DFT results

When BaSr2As2O8 (space group R-3) (temperature: 300) is calculated with Boltzmann equation in PET-MAD, on a structure that the potential relaxed and DFT didn't, the mean lattice thermal conductivity at 300 K by the Boltzmann equation in a learned potential is 1.96 W/(m K), the lattice thermal conductivity in its best direction at 300 K by the Boltzmann equation in a learned potential is 2.50 W/(m K), the lattice thermal conductivity in its worst direction at 300 K by the Boltzmann equation in a learned potential is 1.69 W/(m K), the ratio of the best direction's lattice thermal conductivity to the worst's at 300 K by the Boltzmann equation in a learned potential is 1.49, the mean lattice thermal conductivity with one isotope of each element at 300 K by the Boltzmann equation in a learned potential is 1.96 W/(m K) and the mean width of the phonons, as a share of their frequency, at 300 K by the Boltzmann equation in a learned potential is 3.34 %.
We ran r²SCAN+rVV10 on Sc<sub>5</sub>Sn<sub>3</sub>O (space group P6<sub>3</sub>/mcm, #193) and found that its energy of formation is -1.4 eV per atom.